{"formula": "TiN (100), bare", "case": "octylphosphonic acid adsorbed, 1.78 nm² supercell", "xc": "r2SCAN+rVV10", "remark": "crowded by its periodic images; the adsorbed molecule has all but reacted", "shortest distance from the molecule's P to the surface's N [Å]": 1.66, "shortest distance from the molecule's O to the surface's Ti [Å]": 2.10, "shortest distance from the molecule's H to the surface's N [Å]": 2.38, "elongation of the molecule's most stretched P-O bond on adsorption [%]": 16, "net Bader charge of the adsorbed molecule [e]": -0.10}